r2SCAN run on amorphous In-Ga-Zn oxide (In:Ga:Zn = 2:2:1), O atom (bonded to 2 In and 2 Ga; 3.41 Å from the defect) at interstitial H (charge -1; as a hydroxyl; nearest metals Ga at 2.5 Å, In at 2.7 Å, Ga at 3.2 Å, In at 3.2 Å and Ga at 3.5 Å) (remark: not checked against measurements; a learned potential made the glass; it may ionize in a larger cell; metals trap two of the electrons, and in HSE06 such forms are almost never as stable as charge +1; includes a lasting rearrangement of the glass; without the cell's charged background, about 0.2 eV higher per unit of positive charge; with the core hole its sign may differ) finished: initial-state O 1s binding-energy shift (relative to its element's mean in the defect-free film) = 0.60 eV, initial-state O 1s binding-energy shift (relative to the same atom without the defect) = -0.10 eV
LAK on r²SCAN geometries run on InGaZnO4 (amorphous, low density, 4.75 g/cm³), In atom (bonded to 5 O; 3.74 Å from the defect) at interstitial H (charge -1; as H on metal; nearest metals Ga at 1.6 Å, Zn at 2.1 Å, Ga at 3.2 Å, Zn at 3.4 Å and In at 3.7 Å) (remark: such values missed their lab check, which had only other elements; a learned potential made the glass; usually not the lowest form at this charge; the sign means little, as η is near 1) finished: quadrupole coupling C_Q of ¹¹⁵In = 316 MHz
r2SCAN run on amorphous In-Ga-Zn oxide (In:Ga:Zn = 3:2:1), O atom (bonded to 1 In, 1 Ga and 1 Zn; 2.53 Å from the defect) at an O vacancy holding one H (charge -1; as H on metal; the missing O was bonded to 2 In and 1 Zn; nearest metals In at 2.0 Å, Zn at 2.3 Å, In at 2.5 Å, Ga at 2.8 Å and Ga at 3.4 Å) (remark: not checked against measurements; a learned potential made the glass; it may ionize in a larger cell; metals trap two of the electrons, and in HSE06 such forms are almost never as stable as charge +1; without the cell's charged background, about 0.2 eV higher per unit of positive charge; with the core hole its sign may differ) finished: initial-state O 1s binding-energy shift (relative to its element's mean in the defect-free film) = -0.42 eV, initial-state O 1s binding-energy shift (relative to the same atom without the defect) = 0.31 eV
unimolecular rate theory on ωB97M-V//PBE0-D3(BJ) run on gaseous CF2CCHCCF, 10 Pa in 100 Pa of N2 (remark: this method missed its lab check on main-group rates; faster routes may be missing) finished: log10 of an upper bound on the total one-step unimolecular decomposition rate in s⁻¹ (100 °C) = -31.8, log10 of an upper bound on the total one-step unimolecular decomposition rate in s⁻¹ (200 °C) = -21.5, log10 of an upper bound on the total one-step unimolecular decomposition rate in s⁻¹ (300 °C) = -14.7, log10 of an upper bound on the total one-step unimolecular decomposition rate in s⁻¹ (400 °C) = -10.0, temperature at which an upper bound on the total one-step unimolecular decomposition rate reaches 0.01 s⁻¹ = 680 °C
PBE0-D3(BJ)//ωB97X-D3(BJ) run on the gas-phase dissociative electron attachment e⁻ + [GaI3]2 → GaI3⁻ + GaI3 (remark: not checked against measurements) finished: thermochemical threshold energy at 0 K = -1.29 eV
PBEsol on rescaled r²SCAN geometries run on Ir (Fm-3m, no. 225), free-standing [111] NW (diameter 0.44 nm), 7 atoms per repeat, in a competing spin state with moments of up to 0.79 μB that sum to 4.16 μB (remark: not checked against measurements; another spin state competes) finished: ballistic conductance per cross-sectional area (300 K, current along the wire) = 0.395 ×10¹⁵ S/m²
r²SCAN-D4//ωB97X-D3(BJ) run on dissociative electron attachment to gas-phase SiHClI2 yielding SiHClI⁻ + I (remark: not checked against measurements) finished: thermochemical threshold energy at 0 K = 0.54 eV
HSE06 + transition-state theory with r²SCAN prefactors run on an O vacancy in amorphous In-Ga-Zn oxide (In:Ga:Zn = 1:2:1), 171-atom sample no. 7 (remark: a learned potential made the glass; not checked against measurements) finished: activation energy of the defect's diffusivity (charge +2, 100 to 400 °C) = 1.78 eV, log10 of the diffusivity's Arrhenius prefactor in cm²/s (charge +2, 100 to 400 °C) = -1.8
DD-PBE0 on r²SCAN+rVV10 geometries run on Ruddlesden-Popper Sr2TiO4 supercell (4 f.u.) in which Ca replaces 4 of the Sr atoms, lowest arrangement found, stress-free, space group P-421m (remark: not checked against measurements) finished: theoretical band gap = 3.88 eV
r2SCAN run on amorphous In-Ga-Zn oxide (In:Ga:Zn = 2:3:1), O atom (neighbours Ga at 1.83 Å (which has 3 O), In at 2.22 Å (5 O), In at 2.26 Å (6 O); 3.17 Å from the defect) at an O vacancy (charge +1; the missing O was bonded to 2 Ga and 1 Zn; nearest metals Ga at 1.8 Å, Ga at 1.8 Å, Zn at 2.7 Å, Ga at 3.5 Å and Zn at 3.5 Å) (remark: not checked against measurements; a learned potential made the glass; this form is never the stable one in HSE06) finished: isotropic ¹⁷O hyperfine coupling = -30.2 MHz, principal ¹⁷O hyperfine value (smallest in size) = -4.8 MHz, principal ¹⁷O hyperfine value (middle in size) = -5.5 MHz, principal ¹⁷O hyperfine value (largest in size) = -80.2 MHz
r²SCAN+rVV10//rev-vdW-DF2 run on MoCp(CO)2(NO) adsorbed on Mo(321) precovered with 1.8 (Cp) per nm², 1.67 nm² cell (remark: the same calculation in rev-vdW-DF2 missed its lab check on clean surfaces; an adsorbed state may be short-lived) finished: adsorption energy (negative if bound) = -6.37 eV
ωB97X-D3(BJ) run on gaseous InH(OH)2⁻, doublet, anion of: hydridodihydroxoindium finished: In-H distance (center to ligand) = 1.788 Å, shortest In-O distance (center to ligand) = 2.082 Å, longest In-O distance (center to ligand) = 2.095 Å, smallest H-In-O angle = 108 degrees, largest H-In-O angle = 111 degrees, O-In-O angle = 101 degrees
CCSD(T)//PBE0-D3(BJ) run on gas-phase reaction Si(nPr)F3 → SiHF3 + propene (remark: not checked against measurements) finished: activation enthalpy at 298 K (one step) = 339.3 kJ/mol
rev-vdW-DF2 run on substitutional Mo at a lattice site 0.7 Å below the stepped Rh(211) surface finished: height of Mo above the clean surface's top atoms = -0.77 Å, displacement of Mo from the lattice site = 0.08 Å, distance from Mo to the nearest Rh = 2.57 Å, Bader charge of Mo = 0.91 e, largest displacement of a host atom = 0.04 Å
PBEsol ΔSCF on r²SCAN+rVV10 geometries run on pristine TiN (100) facet, surface Ti atom (bonded to 5 N, and to N of the adsorbate; 0.1 Å below the adsorbate-free surface's top heavy atom) beside intact adsorbed NMe3, coverage 0.86 per nm² (remark: its lab check passed, but had no case like this) finished: core-level Ti 2p3/2 binding-energy shift (relative to the substrate's own line) = 0.15 eV
r²SCAN+rVV10 run on regular Hf-O bond near the a-HfO2/a-In3GaZn2O8 interface, 1.7 Å into the amorphous HfO2 from interface 1, total charge 0, reaction: among the atoms of Hf-O + H2, a step that breaks Zn-O and H-H and forms In-H, Zn-O and O-H (remark: one path at one site in one model; a more direct path may be much lower; not checked against measurements) finished: forward barrier = 0.37 eV, reverse barrier = 0.46 eV
RPBE run on the Σ77 (8-23)[11-2] symmetric tilt grain boundary in CsCl-type IrAl (remark: not checked against measurements) finished: grain boundary energy = 1.361 J/m²
ωB97M-V without VV10//ωB97X-D3(BJ) run on gaseous TaF5(AsH3), name: (arsine)pentafluorotantalum (remark: not checked against measurements) finished: mean static electronic polarizability = 10.9 Å³
HSE06 on r²SCAN+rVV10 geometries run on the 180° domain wall on (10-10) in wurtzite SiC, the zigzag inversion boundary IDB*, at -4% biaxial strain across the polar axis (remark: not checked against measurements; the path didn't fully converge) finished: barrier for the whole wall to move one step = 1273.2 mJ/m²
r²SCAN on HSE06 geometries run on β-Si3N4 (P63/m), vacancy of N next to interstitial H, charge -3, spin 1/2, on the N site with 3 Si at a mean 1.74 Å, about Cs symmetry, nucleus: Si with 4 N at 1.69 to 1.77 Å, 3.41 Å from the atom with the most spin finished: net spin on the atom (in its Voronoi cell) = 0.015 electrons
rev-vdW-DF2 run on Al(CH3)(ads) on Al3Sc(111), mixed Al–Sc termination, 1.16 nm² cell (remark: at best metastable in rev-vdW-DF2; a forced packing, past saturation) finished: work function (11.2 per nm²) = 4.49 eV
HSE06-D3(BJ)//r²SCAN+rVV10 with a ωB97M-V cluster correction run on α-cristobalite SiO2(101) with 4.9 single silanols per nm², etch step (*O)3SiH + HF(g) → (*O)2SiHF + *OH (HF breaking the Si-O back bond), 1.63 nm² cell (remark: not checked against measurements) finished: adsorption energy before reaction (negative if bound) = -0.64 eV, reaction energy (from the separated reactants to the product) = 0.05 eV
HSE06 on r²SCAN geometries run on amorphous InGaO_x (In/Ga = 3/1), O atom (bonded to 3 In; 3.87 Å from the defect) at interstitial H (charge +1; as a hydroxyl; nearest metals In at 2.5 Å, In at 2.6 Å, In at 2.8 Å, In at 2.9 Å and In at 2.9 Å) (remark: such values missed their lab check; a learned potential made the glass) finished: quadrupole coupling C_Q of ¹⁷O = 6.30 MHz
r²SCAN+rVV10 + harmonic transition-state theory on rescaled r²SCAN geometries and vibrations run on ZrN (Fm-3m, no. 225), C interstitial migration, at rest C takes a site of N and pushes that atom out (remark: not checked against measurements; most of the impurity would be trapped at vacancies, so a measured diffusivity would be lower) finished: log10 of the diffusivity in m²/s (100 °C) = -36.6, log10 of the diffusivity in m²/s (400 °C) = -23.3, log10 of the diffusivity in m²/s (800 °C) = -17.2, activation energy of diffusion (Arrhenius slope at 400 °C) = 2.21 eV, log10 of the diffusion prefactor D0 in m²/s (400 °C) = -6.8